Simulation summary

According to DFT (r2SCAN), W on the Mo site (W_Mo) (11-fold site) in monoclinic Mo3Al8 (C2/m) (sublattice concentration 1/9) (remark: doubtful: the average over energy may be far from the value at the Fermi level itself, and can even change the other way) has a DOS within ~0.4 eV of EF of 0.170 states/eV per atom.
At the hybrid DFT (HSE06) level, tetragonal Cd2SnGeAs4 (I-42m) shows a DOS within ~0.4 eV of EF of 0.064 states/eV per atom.
According to DFT (PBEsol), tetragonal FeCo3Ni3 (I4mm) has a DOS within ~0.4 eV of EF of 1.097 states/eV per atom, a near-EF spin polarization of -50.11 % and a largest local magnetic moment (spin contribution) of 2.494 μ_B.
According to SCAN+rVV10, L12 NbRh3 has a DOS within ~0.4 eV of EF of 0.541 states/eV per atom.
At the hybrid DFT (HSE06) level, tetragonal LaGa2Al2 (I4/mmm) shows a DOS within ~0.4 eV of EF of 0.373 states/eV per atom.
At the GFN1-xTB (tight binding) level, monoclinic Ge3SiC (C2/m) shows a DOS within ~0.4 eV of EF of 0.126 states/eV per atom.
At the HISS level, Sc3Si5 (P31m) shows a DOS within ~0.4 eV of EF of 0.300 states/eV per atom.
At the r2SCAN+rVV10 level, hexagonal niobium disulphide (P-6m2) shows a DOS within ~0.4 eV of EF of 0.699 states/eV per atom.
At the DFT (PBEsol) level, monoclinic Hf3Zr2C2N3 (Cm) shows a DOS within ~0.4 eV of EF of 0.242 states/eV per atom.
According to rev-vdW-DF2, Ga on the Si site (Ga_Si) (site 6 of 6) in orthorhombic Si3C4 (Imm2) (16.7% Ga doping) has a DOS within ~0.4 eV of EF of 0.127 states/eV per atom.
According to SOGGA, hexagonal CaCo3Ga2 (P6/mmm) has a DOS within ~0.4 eV of EF of 1.101 states/eV per atom, a near-EF spin polarization of -55.07 % and a largest local magnetic moment (spin contribution) of 0.841 μ_B.
At the DFT (PBEsol) level, hexagonal Ca2Cu3Ge (P6_3/mmc) shows a DOS within ~0.4 eV of EF of 0.406 states/eV per atom.
At the DFT-LDA level, Cu on the Pd site (Cu_Pd) in cubic YPdZn4 (F-43m) (sublattice concentration 1/4) shows a DOS within ~0.4 eV of EF of 0.500 states/eV per atom.
According to DFT-LDA, trigonal Pt2Ga2Al (P-3m1) has a DOS within ~0.4 eV of EF of 0.207 states/eV per atom.
According to r2SCAN+rVV10+SOC, Pb on the Ga site (Pb_Ga) (2-fold site) in monoclinic ScNiGa4 (P2_1/m) (sublattice concentration 1/16) has a DOS within ~0.4 eV of EF of 0.290 states/eV per atom.
At the DFT (r2SCAN) level, Cr on the W site (Cr_W) in tetragonal Ti3WAl2 (P4/mmm) (sublattice concentration 1/4) shows a DOS within ~0.4 eV of EF of 0.646 states/eV per atom.
At the TASK level, AlSbSe4 (C2/m) shows a DOS within ~0.4 eV of EF of 0.381 states/eV per atom.
At the SCAN+rVV10 level, hexagonal Sb2Te (P-3m1) shows a DOS within ~0.4 eV of EF of 0.232 states/eV per atom.
According to HSE03, Cu on the Mn site (Cu_Mn) in tetragonal Mn4Al13Si4 (I-4m2) (sublattice concentration 1/8) has a DOS within ~0.4 eV of EF of 0.335 states/eV per atom, a near-EF spin polarization of 7.41 %, a net spin magnetic moment per cell of 18.15 μ_B and a largest local magnetic moment (spin contribution) of 3.109 μ_B.
At the hybrid DFT (HSE06) level, a neutral Se vacancy (V_Se) (site 1 of 2) in tetragonal Sc4GeSe3 (I4/mmm) (simulation box of 32 atoms) shows a DOS within ~0.4 eV of EF of 0.334 states/eV per atom.
According to DFT (PBEsol), tetragonal Fe2CoPd9 (P4/mmm) has a DOS within ~0.4 eV of EF of 1.141 states/eV per atom, a near-EF spin polarization of -53.74 % and a largest local magnetic moment (spin contribution) of 3.288 μ_B.
According to DFT (r2SCAN), L12 TiCo3 (Pm-3m) (remark: doubtful) has a DOS within ~0.4 eV of EF of 0.760 states/eV per atom, a near-EF spin polarization of -84.11 % and a largest local magnetic moment (spin contribution) of 1.247 μ_B.
At the DFT (r2SCAN) level, a neutral As interstitial in Ni5GeAs (P4/mmm) (28-atom cell) shows a DOS within ~0.4 eV of EF of 0.616 states/eV per atom.
At the DFT (r2SCAN) level, a neutral Hf vacancy (V_Hf) (site 1 of 2) in triclinic TiHf2NbO8 (P1) (simulation box of 36 atoms) shows a DOS within ~0.4 eV of EF of 0.003 states/eV per atom, a net spin magnetic moment per cell of 1 μ_B and a largest local magnetic moment (spin contribution) of 0.535 μ_B.